Computed values

aqueous cleavage of the Si-O bond of Si(OH)3-OAl(OH)3⁻ (a cluster model of a silicate of Al) by HF2⁻, 3 further explicit waters, etchant at 1 mol/L, associative path by r2SCAN-D4/SMD//B3LYP-D4 (remark: this method missed its lab check; continuum solvation is poor at so high a charge; includes the metal's uptake of water; the metal may hold too few waters; forms with a further bridge, which can be much lower, were left out) → complexation free energy at 25 °C (reactant complex minus separated reactants) -13.2 kJ/mol, Gibbs free energy change at 25 °C from the separated reactants to transition state 1 (Si-F bond-forming step) 45.5 kJ/mol, G(first intermediate, adduct) − G(separated reactants) at 25 °C 41.7 kJ/mol, ΔG(separated reactants → TS2) at 25 °C with 2 H transfers in TS2 44.0 kJ/mol, Gibbs energy ΔG of the 2nd intermediate (addition complex) relative to the infinitely separated reactants at 25 °C 26.9 kJ/mol, free energy of the third transition state (Si-O bond breaking) with respect to the isolated reactants at 25 °C 31.9 kJ/mol
H3PO4-induced splitting of the Si–N bond in a water-solvated silicon nitride cluster (Si(NH2)3-NHSiF3), 3 further explicit waters, etchant at 1 mol/L, associative path by LC-ωPBE-D3(BJ)/SMD//B3LYP-D4 (remark: this method missed its lab check) → complexation free energy at 25 °C (reactant complex minus separated reactants) -8.8 kJ/mol, Gibbs free energy change at 25 °C from the separated reactants to transition state 1 (Si-O bond-forming step) 19.4 kJ/mol, G(first intermediate, adduct) − G(separated reactants) at 25 °C 16.5 kJ/mol, ΔG(separated reactants → TS2) at 25 °C with 3 H transfers in TS2 13.5 kJ/mol, Gibbs energy ΔG of the 2nd intermediate (addition complex) relative to the infinitely separated reactants at 25 °C -48.8 kJ/mol, G_rel of the 3rd TS (H transfer, T = 25 °C, zero at separated reactants) 12.1 kJ/mol
the aqueous cleavage of the Si-C bond of SiF3-CH3 (a cluster model of a low-k organosilicate) by HF with H3O⁺, 3 further explicit waters, etchant at 1 mol/L, its parts already together, associative path by DLPNO-CCSD(T)/CBS//B3LYP-D4 plus ωB97M-V/SMD solvation (remark: this method missed its lab check) → complexation free energy at 25 °C (reactant complex minus separated reactants) 35.3 kJ/mol, Gibbs free energy change at 25 °C from the separated reactants to transition state 1 (Si-F bond-forming step) 58.6 kJ/mol, G(adduct intermediate) − G(separated reactants) at 25 °C 51.6 kJ/mol, Gibbs energy of the second transition state relative to the separated reactants (Si-O forms, Si-C breaks and H transfer, 25 °C) 158.2 kJ/mol, Gibbs energy ΔG of the post-reactive complex relative to the reactants at infinite separation (25 °C) -45.7 kJ/mol
Ge-F cleavage by H3PO4(aq) in Ge(OH)3-F, 3 further explicit waters, etchant at 1 mol/L, associative path by PBE0-D3(BJ)/SMD//B3LYP-D4 (remark: this method missed its lab check) → complexation free energy at 25 °C (reactant complex minus separated reactants) 8.6 kJ/mol, free energy of activation from the separated reactants to the first transition state at 25 °C (Ge–O bond formation with 2 hydrogen transfers) 27.4 kJ/mol, G(adduct intermediate) − G(separated reactants) at 25 °C -3.0 kJ/mol, free energy of the second transition state (Ge–F bond breaking and hydrogen transfer) with respect to the isolated reactants at 25 °C 31.7 kJ/mol, Gibbs energy ΔG of the post-reactive complex relative to the reactants at infinite separation (25 °C) 18.9 kJ/mol